Calculated properties

When an arsenic-on-phosphorus substitution (AsP) in Ba$_{8}$Pd$_{3}$P (space group R-3m) (on 1 of 4 sublattice sites) is calculated with r²SCAN, the unit cell dimension a is 9.330 Å, the c-axis lattice parameter is 22.96 Å, the mean dopant–neighbour distance over the 6 closest atoms is 3.216 Å and the relative change in volume per atom is 0.350 %.
When a lithium-on-antimony substitution (LiSb) (site 2 of 3) in SbTe (space group P-3m1) (4.17% Li-doped) is calculated with r2SCAN+D3(BJ), the unit cell dimension a is 4.267 Å, the c-axis lattice parameter is 23.99 Å, the mean dopant–neighbour distance over the 6 closest atoms is 2.983 Å and the relative change in volume per atom is -2.129 %.
We ran r²SCAN on La$_{2}$NSeF (space group C2/m) and found that its volume is 22 Å3/atom.
When a silver-on-zinc substitution (AgZn) (site 4 of 5) in 15R-zinc(II) sulfide (space group R3m) (on 1 of 15 sublattice sites) is calculated with r²SCAN, the calculated largest energy gap near the Fermi level is 2.419 eV and the calculated HOMO-LUMO gap is 0.000 eV. Experiment gives undoped ZnS (phase not stated) a band gap of 3.66 eV (300 K, direct).
When the (110) Sc$_{3}$ZnAl$_{2}$ surface (space group P4/mmm) (slab thickness = 9.3 Å) is calculated with N12, the work function Φ is 3.5 eV.
When the (100) Hf$_{2}$PdGe$_{2}$ surface (space group P4/mbm) (slab thickness = 9.8 Å) is calculated with optB88-vdW (remark: doubtful: it includes the strain energy of another functional's geometry), the E$_{surf}$ is 1.8 J/m².
When AgBiSF$_{2}$ (space group Cmcm) is calculated with HSE06, the volume is 20 Å3/atom.
When the (110) CaIrB surface (space group C2/m) (slab thickness = 10.9 Å) is calculated with TASK, the DOS within ~0.2 eV of E$_{F}$ is 0.251 states/eV per atom.
When RhClI$_{2}$ (space group C2/m) is calculated with rVV10 (remark: without LO-TO splitting), the top zone-centre optical mode is 253 cm^-1.
We ran LDA on the (100) LaNiGe$_{3}$ surface (space group I4mm) (slab thickness = 8.7 Å) and found that its work function Φ is 4.0 eV.
When CdIn$_{2}$GeO$_{6}$ (space group R3) is calculated with HSE12, the calculated largest energy gap near the Fermi level is 3.142 eV and the calculated HOMO-LUMO gap is 3.142 eV.
When a neutral Ag vacancy (site 4 of 5) in Ag12Zn3Ga (space group P4/mmm) (32-atom cell) is calculated with AM05, the DOS within ~0.4 eV of E$_{F}$ is 0.284 states/eV per atom.
We ran HSEsol+SOC on CdHg$_{2}$Zn$_{2}$S$_{5}$ (space group R3m) and found that its electron effective mass m* is 0.13 m₀.
When a lead-on-indium substitution (PbIn) in Li$_{2}$InAlSe$_{4}$ (space group I-42m) (on 1 of 4 sublattice sites) is calculated with PET-OMat-S+D3(BJ) (machine-learned potential), the substitution energy is 1.1 eV.
When the (311) L12 PtCu$_{3}$ surface (slab thickness = 5.5 Å) is calculated with PBEsol, the E$_{surf}$ is 2.1 J/m².
We ran HSE06 on the (11-20) surface plane of copper indium disulfide (CuInS$_{2}$) (space group R3m) (slab thickness = 9.7 Å) and found that its calculated minimum direct band gap is 0.975 eV. Measurements on bulk CuInS2 (I-42d) find a band gap of 1.55 eV (bulk).
We ran SevenNet-l3i5 (machine-learned potential) on a copper-on-gold substitution (CuAu) in HfAuIn (space group P-6m2) (on 1 of 12 sublattice sites) and found that its substitution energy is 0.4 eV.
We ran HSE06 on CoPtGe4 (space group R-3m) and found that its calculated energy gap is 0.0 eV.
When a neutral missing sulfur atom (VS) (next to 4 Cd) in MgCd$_{3}$S$_{3}$Se (space group Cm) (48-atom supercell) is calculated with r²SCAN, the calculated largest energy gap near the Fermi level is 2.074 eV and the calculated HOMO-LUMO gap is 2.074 eV.
We ran PBEsol on Cu$_{5}$Zn$_{2}$Ga (space group I4/mmm) and found that its DOS within ~0.4 eV of E$_{F}$ is 0.277 states/eV per atom.
When AuSn$_{3}$Sb (space group P2$_{1}$/c) is calculated with r²SCAN, the formation energy per atom is 0.0 eV per atom.
When MgZn4SeS4 (space group Cm) is calculated with HSE06, the calculated energy gap is 2.8 eV.
When La$_{8}$Sb$_{2}$Se$_{5}$S (space group Cm) (pair in the far arrangement) is calculated with LDA, the DOS within ~0.4 eV of E$_{F}$ is 0.499 states/eV per atom.
We ran LDA on a neutral Ru-on-Ir antisite in W3Mo3RuIr (space group R3) (32-atom cell) and found that its DOS within ~0.4 eV of E$_{F}$ is 1.019 states/eV per atom.